First-principles data

[an estimate of Eu²⁺'s light (r2SCAN+U ΔSCF and a learned potential's force constants, scaled to measurement)] apatite-type Sr₅(PO₄)₃Cl: estimated Eu²⁺ 5d–4f emission energy = 2.60 eV
[an estimate of Eu²⁺'s light (r2SCAN+U ΔSCF and a learned potential's force constants, scaled to measurement)] SrHf(BO₃)₂ (R-3): estimated Eu²⁺ 5d–4f emission energy = 2.99 eV
[an estimate of Eu²⁺'s light (r2SCAN+U ΔSCF and a learned potential's force constants, scaled to measurement)] grossular (Ca₃Al₂Si₃O₁₂): estimated Eu²⁺ 5d–4f emission energy = 1.60 eV